[r2SCAN meta-GGA] orthorhombic AlLaBaO4 (P212121): single-crystal elastic constant C44 = 49.3 GPa, single-crystal elastic constant C55 = 65.9 GPa, single-crystal elastic constant C66 = 41.7 GPa
[r2SCAN+U] trigonal UCs2Cl6 (P-3m1): Vzz at the Cs nucleus = -0.26 ×10²¹ V/m², quadrupole asymmetry parameter for cesium = 0.00, abs(CQ) for Cs = 0.022 MHz, highest-frequency Cs NQR line = 0.005 MHz, Vzz at the Cl nucleus = 3.52 ×10²¹ V/m², quadrupole asymmetry parameter for chlorine = 0.30
[r2SCAN+rVV10] monoclinic NaSCN·2H2O (C2/c): single-crystal elastic constant C44 = 6.9 GPa, single-crystal elastic constant C55 = 7.0 GPa, single-crystal elastic constant C66 = 4.0 GPa, single-crystal elastic constant C15 = 6.1 GPa, single-crystal elastic constant C25 = -2.3 GPa, single-crystal elastic constant C35 = -3.9 GPa
[r2SCAN shifted to the HSE06 gap] tetragonal MgBa2F6 (I4/mmm): zero-frequency electronic refractive index = 1.53, optical dielectric constant = 2.35, n at 589 nm = 1.54, long-wavelength birefringence = 0.003, birefringence at 589 nm = 0.003, Abbe coefficient = 97
[r2SCAN+rVV10] orthorhombic GaCs2Sb2 (Pnma): K0 = 17 GPa
[r2SCAN meta-GGA] orthorhombic In2Ba3GeSi (Imm2): K0 = 35 GPa
[r2SCAN+rVV10] rhombohedral InScK2I6 (R3): per-atom electron population of the occupied I(5p) states = 5.5, centre of gravity of the occupied I 5p states with respect to the top of the valence band = -2.01 eV
[r2SCAN+rVV10] NaHfVSe4 (Cm): abs(CQ) for Hf = 397 MHz, highest-frequency Hf NQR line = 83.5 MHz, Vzz at the V nucleus = -7.35 ×10²¹ V/m², quadrupole asymmetry parameter for vanadium = 0.44, abs(CQ) for V = 9.24 MHz, highest-frequency V NQR line = 1.94 MHz